Simulation summary

[PBEsol] amorphous InGaZnO4 with 6.9 OH per nm², band of the Si-O stretch of O bonded to Ga and Si (mixed with the Ga-O stretch of O bonded to Ga and Si; one mode per cell) at the reacting site before the step O-SiH2(NHtBu)* + H2O → O-SiH2(OH)* + tBuNH2 (earlier: SiH2(NHtBu)2 binds at O-H and loses NHtBu as tBuNH2), 1.2 nm² cell (remark: not checked against measurements; one small patch, and a learned potential made the glass): IR intensity per cell from the dynamic dipole normal to the surface = 15 km/mol
[rev-vdW-DF2] α-cristobalite SiO₂(101) surface with 4.9 single silanol groups per nm², band of the O-H stretch of weakly hydrogen-bonded OH bonded to Si (the higher in wavenumber of 2 such; 3 modes per cell) at the reacting site before the step O-H* + HfI4 → O-HfI3* + HI, A_cell = 1.6 nm² (remark: not checked against measurements): IR intensity per cell from the dynamic dipole normal to the surface = 8.3 km/mol